At the r2SCAN molecular dynamics level, one impact of a neutral 50 eV Ar atom on amorphous SiO<sub>2</sub> (1.4 free OH nm⁻²) (75° from the surface normal, b = 1.09 Å from O (0.7 Å below top) and b = 0.87 Å from Si (1.7 Å below top), T<sub>slab</sub> = 0 K, depth below the uppermost host atom, negative above) (remark: the total energy wasn't well conserved; one trajectory, not a mean; a learned potential made the glass) shows a ΔPE at 179.8 fs of 16.66 eV and a ΔPE at 341.8 fs of 9.73 eV.